Formula, System, Method, Remark, C_Q (e²qQ/h) of ⁷¹Ga [MHz]
amorphous InGaZnO4 (a-InGaZnO4), "Ga atom (bonded to 4 O; 3.69 Å from the defect) at an O vacancy (charge 0; the missing O was bonded to 3 In and 1 Ga; nearest metals In at 1.5 Å, In at 2.1 Å, Ga at 2.5 Å, In at 2.8 Å and Ga at 3.5 Å)", HSE06 on r2SCAN geometries, such values missed their lab check; a learned potential made the glass, -13.0